Calculated properties

Formula  Symmetry  Functional  net magnetization [μ_B/atom]
Ta2VB2  P4/mbm  r2SCAN meta-GGA  0.00
ordered Zr₀.₅Ti₀.₅O₂  #7  r²SCAN+rVV10  0.00
BeB₂O₄  #9  r2SCAN meta-GGA  0.00
CdGeTe₂  #156  r²SCAN+rVV10  0.00
ScOs2Sb  Fm-3m  r2SCAN meta-GGA  0.00
Hf₃V  #194  DFT (PBEsol)  0.30
Sn2BNSe2  P21  r²SCAN+rVV10  0.00
CaMn2Si2  I4/mmm  r2SCAN meta-GGA  0.00
Rb₄Pd  #59  r²SCAN+rVV10  0.00
AgBiP₂Se₆  #146  r2SCAN meta-GGA  0.00
ordered Hf₀.₅Ti₀.₅O₂  #141  r2SCAN meta-GGA  0.00
La₃Cu₃Bi₂Sb₂  #199  r²SCAN+rVV10  0.00
LaNb₂B₆  #71  r2SCAN meta-GGA  0.00
Co₂Pt₃O₈  #212  r2SCAN meta-GGA  0.00
RuMo₂Te₄  #2  r²SCAN+rVV10  0.00
Ag₂MgGeTe₄  #7  r²SCAN+rVV10  0.00
SrC6  P63/mmc  r2SCAN meta-GGA  0.00
NH₄Ga₄F₁₂  #217  r2SCAN meta-GGA  0.00
TiNbS₄  #164  r²SCAN+rVV10  0.00
Bi4Si3O12  I-43d  r²SCAN+rVV10  0.00
Th₂Te₅  #63  r²SCAN+D4  0.00
CdTe₂  #113  r²SCAN+rVV10  0.00
Ca12N  P-3m1  DFT (PBEsol)  0.00
RuSi₂  #64  r2SCAN meta-GGA  0.00